{"formula": "gaseous iBu", "case": "name: isobutyl radical", "xc": "r2SCAN-D4//ωB97X-D3(BJ)", "remark": "not checked against measurements", "vertical ionisation energy (VIE) [eV]": 8.40, "IE_ad (rearranged cation structure) [eV]": 6.47, "anion vertical electron detachment energy (VEDE) [eV]": 0.31}
{"formula": "hydrogenated amorphous silicon carbonitride (SiCN:H) with 39% H (modelled as Si36N22C28H54)", "case": "one triplet O2 molecule, at one cell's bottleneck, in a ring of 13 Si, 10 C and 3 N atoms, centred 1.84 Å from the nearest atom of the undisturbed glass, closest contact O to H 2.18 Å", "xc": "transition-state theory on r2SCAN+rVV10", "remark": "not checked against measurements; the glass is a bond-switching model; the search can miss sites where the gas takes an electron or reacts; uncertain by an order of magnitude or more; a real film may be far more permeable", "log10 P at 25 °C for that cell (dilute-gas permeability P in mol/(m·s·Pa))": -20.0, "log10 P at 200 °C for that cell (dilute-gas permeability P in mol/(m·s·Pa))": -18.1, "log10 P at 400 °C for that cell (dilute-gas permeability P in mol/(m·s·Pa))": -17.1}
{"formula": "Zn2SiO4 in the amorphous state", "case": "reaction Zn-O + H2O → Zn-OH + H-O of one molecule with one Zn-O bond, at one 1.93 Å bond picked for a low transition state, with the attacked Zn bonded to 4 O, and the leaving O to 1 Si and 2 Zn at angles of 107° and 117° to the bond, in the product", "xc": "r2SCAN+rVV10", "remark": "a learned potential made the glass; other bonds change too; the attacked bond doesn't fully break", "QTAIM charge of the attacked Zn center [e]": 1.34, "AIM charge on the departing oxygen atom [e]": -1.46, "Bader charge on the O atom of the molecule [e]": -1.28, "Bader charge of the transferred hydrogen [e]": 0.66}
{"formula": "silicon-rich hydrogenated amorphous silicon nitride (SiN:H) with 13% H (modelled as Si52N56H16)", "case": "reaction Si-Si + HF → Si-F + H-Si of one molecule with one Si-Si bond, at one 2.56 Å bond picked for a low transition state, with the attacked Si bonded to 1 H, 2 N and 1 Si, and the leaving Si to 1 N and 3 Si at angles of 89°, 118° and 126° to the bond", "xc": "PBE0-D3(BJ) on r2SCAN+rVV10 geometries", "remark": "the same calculation in r2SCAN+rVV10 missed its lab check on reaction energies; the glass is a bond-switching model", "energy of reaction from the separated gas molecule and glass, negative when energetically favored [eV]": -1.04}
{"formula": "NiSi", "sg": "Pnma, #62", "case": "yttrium diffusion via vacancies, replacing nickel, paired with a nickel vacancy, b the shortest and c the longest axis", "xc": "optB86b-vdW on r2SCAN geometries", "remark": "the same calculation in r2SCAN missed its lab check", "Q at fixed vacancy concentration [eV]": 0.57}
{"formula": "the reaction Rh(acac)(CO)2* + O* → Rh(acac)(CO)* + CO2* on Rh(111) precovered with 5.1 O per nm²", "case": "1.57 nm² cell, acac: acetylacetonate", "xc": "optB88-vdW//rev-vdW-DF2", "remark": "the same calculation in rev-vdW-DF2 missed its lab check on clean surfaces' barriers; the barrier may be too low, as DFT didn't follow the whole path; DFT didn't follow the whole path", "activation barrier from reactants adsorbed at infinite separation [eV]": 1.37}
{"formula": "Cl⁺ fragment ion production via e⁻ + HfCl(NH3) → Hf(NH3) + Cl⁺ + 2e⁻ in the gas phase", "xc": "ωB97M-V//ωB97X-D3(BJ)", "remark": "not checked against measurements", "thermochemical reaction threshold ΔE(0 K) [eV]": 18.61}
{"formula": "the gas-phase reaction InH2(vinyl) → InH3 + C2H2", "xc": "ωB97M-V//PBE0-D3(BJ)", "remark": "not checked against measurements", "reaction enthalpy ΔH_r at T = 298 K [kJ/mol]": 157.4, "reaction Gibbs energy, Δ_rG, at T = 298 K and p = 1 bar [kJ/mol]": 122, "reaction Gibbs energy, Δ_rG, at T = 500 K and p = 1 bar [kJ/mol]": 97, "reaction Gibbs energy, Δ_rG, at T = 700 K and p = 1 bar [kJ/mol]": 73}
{"formula": "Si", "case": "complex formed by a hydrogen interstitial and an iron interstitial, net charge +2, electron spin 3/2, roughly Cs local symmetry", "xc": "r2SCAN on HSE06 geometries", "N↑ − N↓ summed over all Fe atoms [electrons]": 2.54, "N↑ − N↓ summed over all H atoms [electrons]": 0.00, "N↑ − N↓ summed over all Si atoms [electrons]": 0.46}
{"formula": "dehydrated amorphous SiO2 with strained, exposed Si sites and 1.4 free OH/nm²", "case": "surface Si atom (bonded to 3 O, and to N of the adsorbate; 1.4 Å below the adsorbate-free surface's top heavy atom) beside reacted Ta(NMe2)5 (split into C8H24N4Ta (on O) and C2H6N (on Si)), adsorbed at a surface density of 0.69 × 10¹⁴ per cm²", "xc": "r2SCAN+rVV10", "remark": "one small patch, and a learned potential made the glass; the surface is metastable, as it has a lower form; other products may be lower", "shortest Si–O bond length [Å]": 1.62, "largest bond length d(Si–O) [Å]": 1.63, "surface–adsorbate Si–N bond length [Å]": 1.69}
{"formula": "InGaZnO4 (space group R3m) doped with 3.1×10²¹ cm⁻³ Hf on 25% of the In sites", "case": "crystal with separate Ga and Zn layers, neutral dopants in a periodic supercell, undoped r2SCAN lattice parameters, without SOC", "xc": "r2SCAN", "remark": "not checked against measurements", "E_F − E_C (undoped host with the same number of electrons in jellium) [eV]": 1.997}
{"formula": "Sm-doped monoclinic Hf0.5Zr0.5O2 (P21/c) with Sm on 18.8% of cation sites and charge-compensating vacancies on 4.69% of O sites", "case": "cell and ions relaxed to zero stress, single Hf13Zr13Sm6O61 SQS cell", "xc": "r2SCAN+rVV10", "Z*(Sm), mean [e]": 4.00, "Z*(Hf), mean [e]": 5.14, "Z*(Zr), mean [e]": 5.13, "Z*(O), mean [e]": -2.58}